DFT results

r²SCAN+rVV10 predicts that the reaction O-H* + InEt3 → O-InEt2* + C2H6 (first ligand exchange) on OH-terminated amorphous InGaZnO₄ (6.9 OH nm⁻²) (A_cell = 1.16 nm²) (remark: one patch of a glass that a learned potential made; charges from the smooth valence density) has an AIM charge of the reacting H atom in the transition structure of 0.44 e, an AIM charge of the reacting In atom in the transition structure of 1.32 e and an AIM charge of the reacting C atom in the transition structure of -0.37 e.
r²SCAN+rVV10 predicts that the etch step *OH + *OH → *O + H2O(g) (H2O forming from OH and a neighbouring OH; once the site has reacted with 2 HCl) on bare rutile SnO2(110) (1.29 nm² cell) (remark: sensitive to the slab's thickness; charges from the smooth valence density) has a Bader effective charge of the reacting H atom at the reaction's saddle point of 0.63 e.
r²SCAN+rVV10 gives the reaction O-H* + Ti(C5Me5)(OMe)3 → O-Ti(C5Me5)(OMe)2* + MeOH (first ligand exchange) on hydroxylated anatase TiO2(001), with 4.7 terminal OH per nm² (1.28 nm² cell) a Bader partial charge of the reacting hydrogen atom at the transition state of 0.65 e and a Bader partial charge of the reacting titanium atom at the transition state of 2.12 e.